Calculated properties

ωB97M-V//ωB97X-D3(BJ) predicts that the gas-phase dissociation Zn(OtBu) → Zn + OtBu (remark: not checked against measurements) has a BDE at 0 K of 1.21 eV.
r2SCAN+rVV10 with HSE06 band edges predicts that P on In's site in zinc-blende InSb (space group F-43m) (remark: a charge may not be stable; a lower state may be missing; a further charge may be stable; this method missed its lab check) has a highest stable charge state of 2 e.
PBEsol gives the band of the twist of CH2 bonded to C and Si (mixed with the rock of CH3 bonded to C; the higher in wavenumber of 2 such; one mode per cell) at the reacting site after the step O-H* + Si(nPr)Cl3 → O-Si(nPr)Cl2* + HCl on amorphous SiO2 with a surface OH density of 4.1 nm⁻² (1.5 nm² cell) (remark: such values missed their lab check in r2SCAN+rVV10; one small patch, and a learned potential made the glass; the product may have lower forms) a harmonic normal-mode frequency of 1179 1/cm.
ωB97M-V//ωB97X-D3(BJ) gives the gas-phase dissociation GaCl(OH)⁺ → Ga(OH) + Cl⁺ (remark: not checked against measurements) a dissociation energy D_0 of 7.10 eV.
HSE06 on r2SCAN geometries gives an O atom (bonded to 1 In, 1 Ga and 1 Zn; 3.14 Å from the defect) at interstitial H (charge -1; as H on metal; nearest metals Zn at 1.7 Å, In at 2.2 Å, In at 2.2 Å, Ga at 2.9 Å and In at 3.3 Å) in low-density non-crystalline InGaZnO4 (mass density 4.75 g/cm³) (remark: such values missed their lab check; a learned potential made the glass; usually not the lowest form at this charge; includes a lasting rearrangement of the glass) a nuclear quadrupole coupling constant C_Q of ¹⁷O of 4.59 MHz.
HSE06//r2SCAN+rVV10 gives the reaction OH(surface) + 1/2 Br2(g) → Br(surface) + 1/2 O2(g) + 1/2 H2(g) on a-HfO2, initial OH density 6.7 nm⁻², OH → Br exchange 0.8 nm⁻² (1.20 nm² cell) (remark: not checked against measurements; one patch of a glass that a learned potential made) a ΔEr averaged over coverage from 0 to this value of 1.31 eV.
r2SCAN+rVV10 predicts that CF2 on unpassivated In0.5Ga0.5As(110) (coverage 0.69 per nm², intact) (remark: the alloy is an ordered stand-in; a bond of the surface opens) has a net Bader charge of the adsorbate of -0.76 e and a VL shift upon adsorption of 0.22 eV.
HSE06 predicts that arsenic replacing a dangling-bond silicon atom back-bonded to three oxygen atoms close to the interface of SiO2 with the polar surfaces of 4H-SiC (4.6 Å into the amorphous SiO2 from interface 1, the Si face, (0001), of 4H-SiC against SiO2) (remark: one site in one model; not checked against measurements) has a passivation reaction energy (negative if exothermic) exchanging atoms with grey As and Si (Fermi level at mid-gap of 4H-SiC) of 1.94 eV.
HSE06 on r2SCAN+rVV10 geometries gives Al-Ta co-doped m-HfO2 (P21/c), 6.25 cat% Al and 6.25 cat% Ta (stress-free, one quasi-random Hf28Al2Ta2O64 cell) (remark: not checked against measurements) an energy difference from the polar Pca2_1 phase, E − E(Pca2_1) of -70.9 meV per formula unit.
ωB97X-D3(BJ) gives the homogeneous gas reaction MoOCl4 + SiF2 → MoO(SiClF2)Cl3 (bond insertion) a Hirshfeld atomic charge q(Mo) in the product of 0.70 e and a Hirshfeld atomic charge q(Si) in the product of 0.34 e.
rev-vdW-DF2//r2SCAN+rVV10 gives trimethylaluminium adsorbed on a full inhibitor layer of (dimethylamino)trimethylsilane (bound by SiMe3(NMe2) → SiC5H14N* + ½ H2; 1.9 per nm²), less one molecule per cell, on bare (0001) face of ruthenium (1.57 nm² cell) (remark: not checked against measurements) a molecular E_ads, negative for exothermic adsorption of -1.54 eV.
RPBE + defect scattering theory predicts that interstitial Ta (Ta_i) in tantalum trialuminide (space group No. 139) (D022 structure) (remark: not checked against measurements; only the initial slope, as a whole at.% may add far less; may not be converged with the cell's size; a host atom left its site as it relaxed; spin-orbit coupling would change it) has an isotropic average of the dilute-limit defect resistivity per at.% of 161 μΩ cm per at.%.